Simulation summary

BiRuTe (P2<sub>1</sub>/c, monoclinic), temperature: 600, bands: hse06, carriers: holes, doping: 19 by AMSET without the carriers' screening of phonons (r²SCAN's bands fitted to HSE06's, with spin-orbit coupling) → AMSET hole drift mobility at T = 600 K 66 cm2/V·s, AMSET-calculated p-type mobility at 600 K along the axis with the second-highest mobility 61 cm2/V·s, fraction of hole scattering due to polar phonons in the pure crystal at 600 K 96 %, hole POP scattering rate at 600 K (undoped crystal) 40.3 per ps, AMSET carrier mobility at a p-type doping level of 10¹⁹ cm⁻³ and T = 600 K 58 cm2/V·s, σ (p = 10¹⁹ cm⁻³, 600 K, AMSET) 93 S/cm
Sr<sub>6</sub>GeN<sub>2</sub>Se (Pmn2<sub>1</sub>, orthorhombic), temperature: 600, bands: hse06, carriers: holes, doping: 19 by AMSET without the carriers' screening of phonons (r²SCAN's bands fitted to HSE06's, with spin-orbit coupling) → AMSET hole drift mobility at T = 600 K 7 cm2/V·s, AMSET-calculated p-type mobility at 600 K along the axis with the second-highest mobility 7 cm2/V·s, fraction of hole scattering due to polar phonons in the pure crystal at 600 K 98 %, hole POP scattering rate at 600 K (undoped crystal) 305.0 per ps, AMSET carrier mobility at a p-type doping level of 10¹⁹ cm⁻³ and T = 600 K 6 cm2/V·s, σ (p = 10¹⁹ cm⁻³, 600 K, AMSET) 10 S/cm
ruthenium tetraphosphide (RuP<sub>4</sub>) (P4<sub>1</sub>2<sub>1</sub>2, tetragonal), temperature: 600, bands: hse06, carriers: holes, doping: 19 by AMSET without the carriers' screening of phonons (r²SCAN's bands fitted to HSE06's, with spin-orbit coupling) → AMSET hole drift mobility at T = 600 K 51 cm2/V·s, AMSET-calculated p-type mobility at 600 K along the axis with the second-highest mobility 49 cm2/V·s, fraction of hole scattering due to polar phonons in the pure crystal at 600 K 91 %, hole POP scattering rate at 600 K (undoped crystal) 37.1 per ps, AMSET carrier mobility at a p-type doping level of 10¹⁹ cm⁻³ and T = 600 K 40 cm2/V·s, σ (p = 10¹⁹ cm⁻³, 600 K, AMSET) 64 S/cm
BaCuScS<sub>3</sub> (Cmcm, orthorhombic) by AMSET without the carriers' screening of phonons (r²SCAN's bands fitted to HSE06's, with spin-orbit coupling) → AMSET hole drift mobility at T = 600 K 7 cm2/V·s, maximum p-type power factor at 600 K from AMSET 5.4 μW/(cm K²), p-type Seebeck coefficient S (10¹⁹ cm⁻³, 600 K, AMSET) 384 μV K⁻¹, p-type zT_max at 600 K for an assumed κ<sub>lat</sub> 0.24, AMSET-calculated p-type mobility at 600 K along the axis with the second-highest mobility 6 cm2/V·s, hole POP scattering rate at 600 K (undoped crystal) 297.1 per ps
Cu2GeO3 (Cmc21), temperature: 600, bands: hse06, carriers: holes, doping: 19 by AMSET without the carriers' screening of phonons (r²SCAN's bands fitted to HSE06's, with spin-orbit coupling) → AMSET hole drift mobility at T = 600 K 2 cm2/V·s, AMSET-calculated p-type mobility at 600 K along the axis with the second-highest mobility 2 cm2/V·s, fraction of hole scattering due to polar phonons in the pure crystal at 600 K 96 %, hole POP scattering rate at 600 K (undoped crystal) 436.5 per ps, AMSET carrier mobility at a p-type doping level of 10¹⁹ cm⁻³ and T = 600 K 2 cm2/V·s, σ (p = 10¹⁹ cm⁻³, 600 K, AMSET) 3 S/cm
Y<sub>4</sub>NiRh<sub>3</sub>BiTe<sub>3</sub> (R3m, rhombohedral), temperature: 600, bands: hse06, carriers: holes, doping: 19 by AMSET without the carriers' screening of phonons (r²SCAN's bands fitted to HSE06's, with spin-orbit coupling) → AMSET hole drift mobility at T = 600 K 266 cm2/V·s, AMSET-calculated p-type mobility at 600 K along the axis with the second-highest mobility 310 cm2/V·s, fraction of hole scattering due to polar phonons in the pure crystal at 600 K 96 %, hole POP scattering rate at 600 K (undoped crystal) 25.0 per ps, AMSET carrier mobility at a p-type doping level of 10¹⁹ cm⁻³ and T = 600 K 186 cm2/V·s, σ (p = 10¹⁹ cm⁻³, 600 K, AMSET) 298 S/cm
CuTeSeI (P2<sub>1</sub>/c, monoclinic), temperature: 600, bands: hse06, carriers: holes, doping: 19 by AMSET without the carriers' screening of phonons (r²SCAN's bands fitted to HSE06's, with spin-orbit coupling) → AMSET hole drift mobility at T = 600 K 3 cm2/V·s, AMSET-calculated p-type mobility at 600 K along the axis with the second-highest mobility 2 cm2/V·s, fraction of hole scattering due to polar phonons in the pure crystal at 600 K 88 %, hole POP scattering rate at 600 K (undoped crystal) 203.8 per ps, AMSET carrier mobility at a p-type doping level of 10¹⁹ cm⁻³ and T = 600 K 2 cm2/V·s, σ (p = 10¹⁹ cm⁻³, 600 K, AMSET) 3 S/cm
Hg<sub>2</sub>GeTe<sub>4</sub> (I-4, tetragonal), temperature: 600, bands: hse06, carriers: holes, doping: 19 by AMSET without the carriers' screening of phonons (r²SCAN's bands fitted to HSE06's, with spin-orbit coupling) → AMSET hole drift mobility at T = 600 K 53 cm2/V·s, AMSET-calculated p-type mobility at 600 K along the axis with the second-highest mobility 54 cm2/V·s, fraction of hole scattering due to polar phonons in the pure crystal at 600 K 93 %, hole POP scattering rate at 600 K (undoped crystal) 73.7 per ps, AMSET carrier mobility at a p-type doping level of 10¹⁹ cm⁻³ and T = 600 K 45 cm2/V·s, σ (p = 10¹⁹ cm⁻³, 600 K, AMSET) 72 S/cm